Calculated properties

CCSD(T)//ωB97X-D3(BJ) run on the gas-phase dissociative electron attachment e⁻ + TeH(NEt2) → Te(NEt2)⁻ + H (remark: not checked against measurements) finished: thermochemical threshold energy at 0 K = 0.80 eV
RPBE on rescaled rev-vdW-DF2 geometries run on N-terminated (10-11) surface of epsilon-phase TaN containing one As-on-Ta point defect at a depth of 0.6 Å, As does not stay on-site when relaxed (remark: the same calculation in rev-vdW-DF2 missed its lab check on pure metals; metastable, as the impurity lies lower away from the site; reference state: metastable, as a structure with a displaced host atom lies lower) finished: segregation energy (from the like site 3.7 Å deep, negative if this site is favored) = -4.12 eV
r2SCAN with a full core hole run on amorphous ternary oxide containing indium and zinc in a mole ratio of 1 to 3, O atom (of a hydroxyl; neighbours Zn at 1.94 Å (which has 4 O), In at 2.06 Å (6 O); H at 0.999 Å; 1.0 Å from the defect) at interstitial H (charge +1; as a hydroxyl; nearest metals Zn at 2.3 Å, Zn at 2.5 Å, In at 2.6 Å, In at 2.9 Å and Zn at 2.9 Å), broadening = 1 eV, energy calibrated to expt. ZnO peak (remark: not checked against measurements; a learned potential made the glass; includes a lasting rearrangement of the glass) finished: peak cross-section of the O K-edge absorption (the only peak) = 1.26 Mb
rev-vdW-DF2 run on SiH2I2(ad) → SiHI2(ad) + H(ad) on Co/Si-terminated CoSi(100) precovered with CO at 3.4 × 10¹⁴ cm⁻², slab area 1.17 × 10⁻¹⁴ cm² per cell (remark: this method missed its lab check on clean surfaces' barriers; the clean surface's value is doubtful) finished: energy of the transition state less that on the clean surface, both relative to the gas = -0.23 eV
HSE06 run on Si dangling-bond defect of the Si_2O≡Si type near the interface of HfO2 on Si(001), 0.4 Å into the Si from interface 1, the upper (001) face of Si against HfO2, total charge 0, reaction: Si• + HCl → Si-Cl + H (remark: one path at one site in one model; the released atom ends up bonded, not free; an end point may not be fully relaxed; the path dips below its start; the path dips below its end; the products have a lower arrangement; not checked against measurements) finished: reaction energy (final less initial state) = -0.69 eV
PBEsol run on polar o-ZrO2 co-doped with cation-site La (3.12%) and anion-site Cl (1.56%), 0 GPa, one Zr31LaO63Cl quasirandom supercell, spatially uniform +P to −P switching, tetragonal pathway (remark: not checked against measurements) finished: switching barrier = 52.3 meV per formula unit, energy of the reversed state relative to the start, with the dopants left in place = 10.5 meV per formula unit, spontaneous polarization (half the charge switched along c) = 52.5 μC/cm²
PBEsol run on α-cristobalite SiO2(101) surface with 4.9 single silanol groups per nm², band of the Si-O stretch of OH bonded to Si (mixed with the bend of OH bonded to Si; the lower in wavenumber of 2 such; one mode per cell) at the reacting site after the step O-H* + Ru(EtCp)(dmpd) → O-Ru(dmpd)* + EtCpH (dmpd = 2,4-dimethylpentadienyl), computational cell 1.6 nm² in area (remark: the product may have lower forms) finished: mean length of the stretching bonds = 1.632 Å
LDA + Kubo-Greenwood on PBEsol geometries run on Mo (Im-3m), random distribution of Zn on the Mo sublattice, 6.0 defects per 100 lattice sites, static lattice, directionally averaged finished: residual resistivity = 36.2 μΩ cm, residual resistivity per defect concentration = 6.0 μΩ cm per % of sites
B3LYP-D4/C-PCM run on first transition state in the aqueous cleavage of the Si-O bond of Si(OH)3-OB(OH)2 (a cluster model of borosilicate glass) by HF with H3PO4, 3 further explicit waters, etchant at 1 mol/L, its parts already together, associative path; at this point: Si-F forms and 2 H transfers finished: Si-O distance (bond to the leaving group) = 1.620 Å, magnitude of the imaginary frequency = 271 cm-1, Si-F distance (forming bond) = 2.293 Å, angle between the forming bond and the bond to the leaving group = 84 degrees
LAK on r2SCAN geometries run on amorphous mixed oxide of indium, gallium and zinc in the atomic proportions 2:1:3, O atom (bonded to 1 In, 2 Ga and 1 Zn; 2.96 Å from the defect) at an O vacancy holding one H (charge -1; as H on metal; the missing O was bonded to 3 In; nearest metals In at 2.1 Å, In at 2.6 Å, In at 2.6 Å, Ga at 2.6 Å and Ga at 3.1 Å) (remark: such values missed their lab check; a learned potential made the glass; the structure isn't a minimum in HSE06; it may ionize in a larger cell; metals trap two of the electrons, and in HSE06 such forms are almost never as stable as charge +1) finished: quadrupole coupling C_Q of ¹⁷O = -2.15 MHz
HSE06 ΔSCF on r2SCAN geometries run on amorphous In-Ga-Zn oxide (In:Ga:Zn = 1:4:1), Ga atom (with a share of the trapped electrons; neighbours O at 1.92 and 2.04 Å; nearest metal Zn at 2.68 Å; 2.22 Å from the defect) at an O vacancy holding one H (charge -1; as H on metal; the missing O was bonded to 1 In, 2 Ga and 1 Zn; nearest metals Zn at 2.1 Å, In at 2.2 Å, Ga at 2.2 Å, Ga at 2.8 Å and Zn at 3.1 Å) (remark: not checked against measurements; a learned potential made the glass; it may ionize in a larger cell; metals trap two of the electrons, and in HSE06 such forms are almost never as stable as charge +1; without the cell's charged background, about 0.2 eV higher per unit of positive charge) finished: core-level Ga 2p binding-energy shift (relative to its element's mean in the defect-free film) = -1.07 eV
harmonic transition-state theory on rev-vdW-DF2 run on the reaction SiH4* → SiH3* + H* on Si-terminated tetragonal WSi2(112) precovered with 4.8 CH3 per nm², 1.24 nm² cell (remark: this method missed its lab check on clean surfaces' barriers; the saddle is mainly another motion than the bond's breaking) finished: log10 of the forward rate constant in s⁻¹ (200 °C) = 2.6, log10 of the forward rate constant in s⁻¹ (300 °C) = 3.9, log10 of the forward rate constant in s⁻¹ (400 °C) = 4.9, log10 of the backward rate constant in s⁻¹ (300 °C, per site at unit coverages) = 3.7, log10 of the reaction probability per collision from the gas (300 °C, if the layer doesn't block it) = -8.7
r2SCAN+rVV10 run on amorphous TiSi2O6 network, one N2 molecule, at one cell's bottleneck, in a ring of 3 Ti, 4 Si and 7 O atoms, centred 2.21 Å from the nearest atom of the undisturbed glass, closest contact N to O 2.49 Å, at the transition state (remark: a learned potential made the glass) finished: harmonic wavenumber of the guest with the glass held still (highest mode) = 2480 cm-1, harmonic wavenumber of the guest with the glass held still (2nd highest mode) = 300 cm-1, harmonic wavenumber of the guest with the glass held still (3rd highest mode) = 250 cm-1, harmonic wavenumber of the guest with the glass held still (4th highest mode) = 220 cm-1, harmonic wavenumber of the guest with the glass held still (5th highest mode) = 170 cm-1
binary-encounter-Bethe (BEB) theory on Hartree-Fock orbitals with an ωB97M-V threshold run on gaseous SnMe3(OSiH3), name: trimethyl(siloxo)tin (remark: this method missed its lab check) finished: peak total electron-impact ionization cross section = 17.6 Å²
r2SCAN+rVV10 run on lone Hf ad-atom on Ir(111) (remark: this method missed its lab check on metal adatoms) finished: adsorption energy from the free atom (negative if bound) = -8.146 eV
RPBE on r2SCAN geometries run on monolayer of MoS2, one impact of a neutral 25 eV Ne atom, incident along the normal, on a line that passes 1.44 Å from S at the top and 1.89 Å from S at the top, slab at 0 K, at the moment of the greatest force on the projectile (remark: not checked against measurements; one trajectory, not a mean) finished: potential energy (relative to the slab at rest and the projectile far away) = 7.94 eV
r2SCAN on r2SCAN+rVV10 geometries run on a free-standing (110) film of 6 cation layers cut from rutile (P42/mnm) TiO2, 2×1 cell, bare, doped with 2 In for Ti and 1 O vacancy per 38 Å² cell, dopants in the outermost cation layer (remark: the same calculation in r2SCAN+rVV10 missed its lab check) finished: segregation energy from the film's middle (negative if favorable) = -0.417 eV per In
rev-vdW-DF2 run on atomic fluorine incorporated interstitially just below the (10-10)-oriented Ru surface, most stable subsurface site within 2.15 Å of the surface, 1.4 F per nm² (remark: a host atom moved far off its site) finished: vibrational frequency of F in the fixed host (lowest of three modes) = 225 cm⁻¹, vibrational frequency of F in the fixed host (middle of three modes) = 227 cm⁻¹, vibrational frequency of F in the fixed host (highest of three modes) = 404 cm⁻¹
rev-vdW-DF2 run on step in which adsorbed Rh(CH3)(PF3)2 and adsorbed H react to give adsorbed Rh(PF3)2 and adsorbed CH4 on Rh(100) (remark: this method missed its lab check; a bond is so stretched that an adsorbate may be little more than its pieces; the barrier may be far too high, as the path may not begin at the reactant's lowest pose) finished: activation barrier from the separately adsorbed reactants = 0.71 eV
r2SCAN run on amorphous In-Ga-Zn oxide (In:Ga:Zn = 1:1:4), In atom (bonded to 6 O; 2.70 Å from the defect) at an O vacancy holding two H (charge +2; as one H on metal and a hydroxyl; the missing O was bonded to 2 In and 2 Zn; nearest metals In at 1.9 Å, Zn at 2.1 Å, Zn at 2.2 Å, Ga at 3.1 Å and In at 3.2 Å) (remark: not checked against measurements; a learned potential made the glass; without the cell's charged background, about 0.2 eV higher per unit of positive charge; with the core hole its sign may differ) finished: initial-state In 1s binding-energy shift (relative to its element's mean in the defect-free film) = 0.15 eV, initial-state In 1s binding-energy shift (relative to the same atom without the defect) = 0.34 eV
HSE06 on r2SCAN geometries run on amorphous mixed oxide of indium, gallium and zinc in the atomic proportions 2:1:2, O atom (bonded to 1 In, 1 Ga and 1 Zn; 3.69 Å from the defect) at an O vacancy with one H 2.2 Å away (charge -1; as H on metal; the missing O was bonded to 2 In and 1 Zn; the metals nearest to the vacant site are Zn at 1.7 Å, In at 2.0 Å, In at 2.4 Å, Zn at 2.9 Å and Ga at 3.5 Å) (remark: such values missed their lab check; a learned potential made the glass; metals trap two of the electrons, and in HSE06 such forms are almost never as stable as charge +1) finished: quadrupole coupling C_Q of ¹⁷O = 5.02 MHz
HSE06-D3//r2SCAN+rVV10 run on SiH3(NMe2) adsorbed on GaAs(100)-(2×2), ending in As-S pairs, coverage 0.78 per nm², intact (remark: not checked against measurements) finished: adsorption energy (negative if bound) = -0.66 eV
TASK on r2SCAN geometries run on MgZnO2(Pmc21):F_O 6.25%, 2.6×10²¹ cm⁻³, ordered alloy, periodic array of neutral dopants, site beside 2 Mg and 2 Zn, at the undoped r2SCAN lattice, site symmetry m, no spin-orbit coupling (remark: the same calculation in HSE06 missed its lab check; another form is close in energy, and other methods may prefer it) finished: calculated change in the band gap (undoped host with as many electrons in jellium) = -0.184 eV, rise of the absorption edge (undoped host with as many electrons in jellium) = 1.350 eV, optical effective mass (undoped host with as many electrons in jellium) = 0.593 m_e, unscreened plasma energy (undoped host with as many electrons in jellium) = 2.48 eV
HSE06 ΔSCF on r2SCAN+rVV10 geometries run on hydroxylated monoclinic HfO2(-111), with 2.3 terminal OH and 2.3 bridging OH per nm², surface Hf atom (bonded to 6 O, and to F of the adsorbate; 1.6 Å below the adsorbate-free surface's top heavy atom) beside intact adsorbed CF2, coverage 0.76 per nm² (remark: its lab check passed, but had no case like this; its calibration, in a metal, may not carry over; at best metastable, as a reacted form is lower; a bond of the surface opens; less sure for a transition metal in a compound) finished: core-level Hf 4f7/2 binding energy (from the vacuum level of the adsorbate-free surface, calibrated to one measured line) = 21.73 eV
DD-RSH-CAM run on rhombohedral YOF (R-3m), Rh-on-Y substitution (RhY) (remark: less sure for a partly filled d or f shell; the host's gap may be too wide) finished: transition level above valence band (+2/+1) = 2.62 eV, transition level below conduction band (+2/+1) = 5.90 eV, transition level above valence band (+1/0) = 2.95 eV, transition level below conduction band (+1/0) = 5.58 eV, transition level above valence band (0/-1) = 3.72 eV, transition level below conduction band (0/-1) = 4.80 eV
TASK on r2SCAN+rVV10 geometries run on P3̅m1 HfS2 with N at 6.2×10²⁰ cm⁻³ on 2.08% of S sites, bulk layered compound, periodic impurities in the neutral charge state, lattice vectors from r2SCAN+rVV10 before doping, SOC off (remark: the same calculation in HSE06 missed its lab check) finished: optical effective mass along c (undoped host with as many holes in rigid bands) = 0.439 m_e, optical effective mass perpendicular to c (undoped host with as many holes in rigid bands) = 1.97 m_e
HSE06 on r2SCAN geometries run on amorphous mixed oxide of indium, gallium and zinc in the atomic proportions 3:2:1, O atom (bonded to 2 In and 2 Ga; 2.38 Å from the defect) at interstitial H (charge -1; as a hydroxyl; nearest metals In at 2.6 Å, In at 2.6 Å, Ga at 2.7 Å, In at 2.7 Å and Ga at 3.0 Å) (remark: such values missed their lab check; a learned potential made the glass; it may ionize in a larger cell; metals trap two of the electrons, and in HSE06 such forms are almost never as stable as charge +1) finished: quadrupole coupling C_Q of ¹⁷O = 2.90 MHz
rev-vdW-DF2//r2SCAN+rVV10 run on HfF4(-111) facet, reaction Hf(C2H5)3* + F* → Hf vacancy + HfF(C2H5)3(g) at a top Hf atom (originally bonded to 6 F), periodic surface cell, 1.78 nm² in area (remark: not checked against measurements) finished: desorption energy of the etch product = 1.87 eV
r2SCAN+rVV10//rev-vdW-DF2 run on Ni(iPr-dad)2 adsorbed on Ni/Si-terminated NiSi(111) precovered with 3.9 Cl per nm², 1.54 nm² cell, iPr-dad: 1,4-diisopropyl-1,4-diazabutadiene (remark: the same calculation in rev-vdW-DF2 missed its lab check on clean surfaces; includes a transfer of charge that depends on the cell, and is probably overstated; the search may have missed a lower arrangement of the layer; it binds differently on the clean surface) finished: change in adsorption energy from the clean surface (positive if weaker) = 0.60 eV
r2SCAN+rVV10//rev-vdW-DF2 run on Si3H8* + Cl* → SiH3SiH2SiH2* + HCl* step on Si-terminated MoSi2(112) (tetragonal phase) at 8.1 nm⁻² Cl precoverage, slab area 1.24 × 10⁻¹⁴ cm² per cell (remark: the same calculation in rev-vdW-DF2 missed its lab check on clean surfaces' barriers; the layer has a lower arrangement that the search missed; the barrier may be too high, as the path starts above the reactants' lowest state; the surface itself rearranges; the layer rearranges into a higher form than its reference, and a lower one may exist; may include a further rebuilding of the surface) finished: energy of the transition state less that on the clean surface, both relative to the gas = 1.88 eV
PBE0-D3(BJ)//ωB97X-D3(BJ) run on gas-phase abstraction Cu(P(CH3)3)(acac) + NH2 → Cu(P(CH2)(CH3)2)(acac) + NH3, acac: acetylacetonate (remark: the same calculation in ωB97M-V missed its lab check on transition metals' reaction enthalpies) finished: reaction enthalpy at 298 K = -36.2 kJ/mol
ωB97M-V//r2SCAN+rVV10 run on hydroxylated anatase TiO2(001) with 4.7 terminal OH/nm², etch step *Ti + *OH + HF(g) → *Ti-F + H2O(g) (HF turning OH into H2O), periodic surface cell, 1.28 nm² in area (remark: not checked against measurements) finished: adsorption energy before reaction (negative if bound) = -0.63 eV, reaction energy (from the separated reactants to the separated products, at the best site found) = -0.46 eV, reaction energy (from the separated reactants to the adsorbed products, before desorption) = -0.26 eV